Simulation summary

crystal & space group & system & method & remark & result \\
\hline
orthorhombic TaNbPd$_{4}$ & Pmmm & - & r2SCAN & - & enthalpy of formation -0.5 eV atom⁻¹ \\
orthorhombic YZr$_{3}$N$_{4}$ & Cmmm & - & r2SCAN & - & density of states within about 0.2 eV of the Fermi energy 0.267 states/eV per atom \\
Pt3SeS3Te2 & P3m1 & +2.4% biaxial strain in the (0001) plane, other dimensions held & r2SCAN+D3(BJ) & without LO-TO splitting & highest optical phonon frequency at Γ 297 cm^-1 \\
tetragonal Zr$_{3}$Au$_{2}$Ga & P4/mmm & - & PBEsol & - & K$_{0}$ 135 GPa \\